Calculated properties

beta-Ga2O3 (C2/m), Br on O's site, on the O site with 3 Ga neighbours at a mean 1.91 Å, net spin 0 μB at charge +3 and 1 μB at charge +2
functional: DD-r²SCAN
remark: one charge is never the lowest (negative U); one vibration describes it poorly; such values missed their lab check
1D effective phonon energy ħΩ, charge +3, +3/+2 CCD: 46 meV
Huang–Rhys factor for lattice relaxation after the charge-state change +3 → +2, evaluated in charge state +2: 120
1D effective phonon energy ħΩ, charge +2, +3/+2 CCD: 23 meV
free-to-bound emission linewidth at 0 K (electron capture in charge state +3): 0.72 eV

m-HfO₂, defect pair of a Lu atom occupying a Hf lattice site and a Lu atom occupying a Hf lattice site (Lu_Hf–Lu_Hf), net spin 0 μB at charge 0 and 1 μB at charge -1, in a metastable form at charge -1
functional: HISS
remark: one charge is never the lowest (negative U); one vibration describes it poorly; such values missed their lab check
1D effective phonon energy ħΩ, charge 0, 0/-1 CCD: 62 meV
Huang–Rhys factor for lattice relaxation after the charge-state change 0 → -1, evaluated in charge state -1: 110
1D effective phonon energy ħΩ, charge -1, 0/-1 CCD: 39 meV